First-principles data

compound & space group & system & method & remark & substitution energy [eV] \\
\hline
HfZr$_{3}$STe$_{7}$ & P3m1 & Lu$_{Hf}$ defect, site fraction 1/4 & HSE06+D3(BJ) & - & -0.62 \\
Hf3InN & Cmcm & Sn substituting for In, 1 in 6 & GGA-PBEsol & - & -0.50 \\
alpha-arsenic(III) selenide & - & Ga$_{As}$ defect (site 1 of 2), site fraction 1/16 & rVV10 & - & -0.29 \\
Cr$_{5}$MnRh$_{6}$ intermetallic & Cmmm & Cu$_{Cr}$ defect (site 3 of 3), site fraction 1/15 & MACE-MPA-0 (machine-learned potential) & not the ground state & 0.08 \\
titanium selenide Ti$_{3}$Se$_{4}$ & P6$_{3}$/m & Hf$_{Ti}$ defect, site fraction 1/12 & r²SCAN & - & -0.03 \\
In5P2As3 & F222 & Se substituting for As (site 2 of 2), 1 in 9 & DFT-LDA & doubtful: it includes the strain energy of another functional's geometry & 0.10 \\
strontium silver gallium germanide Sr$_{2}$AgGa$_{4}$Ge$_{3}$ & C222 & Al$_{Ge}$ defect (4-fold site), site fraction 1/9 & GGA-PBEsol & - & -0.18 \\
ordered Sn$_{0.25}$Ge$_{0.3125}$Si$_{0.4375}$ & Cm & Pb$_{Si}$ defect (site 1 of 7), site fraction 1/14 & OFR2 & doubtful: it includes the strain energy of another functional's geometry & 0.85 \\